When the (001) surface of CsI4 (P21/c) (20.4 Å film) is calculated with GGA-PBEsol, the CBM depth below vacuum is 3.70 eV.
We ran HSE12 on a 2D sheet of ordered W0.5Mo0.5S1.5Se0.5 (remark: doubtful) and found that its CBM depth below vacuum is 3.93 eV.
When the (010) surface of ErSeO3Cl (Pnma) (6.9 Å film) is calculated with HSE, the CBM depth below vacuum is 2.83 eV.
When a neutral bromine monovacancy (v_Br) (next to 1 Cd and 2 V) in a sheet of V2CdBr6 (supercell of 27 atoms) is calculated with HSE06+SOC (remark: not the ground state; doubtful), the CBM depth below vacuum is 5.95 eV.
We ran r²SCAN on Ca2MgWN4 (010) (#31) (12.8 Å thin film) and found that its CBM depth below vacuum is 1.11 eV.
When Hg3S2Se (010) (#9) (12.7 Å thin film) is calculated with vdW-DF2, the CBM depth below vacuum is 4.90 eV.
When the (100) surface of K2NaScF6 (I4/m) (11.9 Å film) is calculated with r²SCAN, the CBM depth below vacuum is 1.44 eV.
When the (100) surface of Ag3Br2Cl2 (P-1) (7.8 Å film) is calculated with r2SCAN+SOC, the CBM depth below vacuum is 6.31 eV.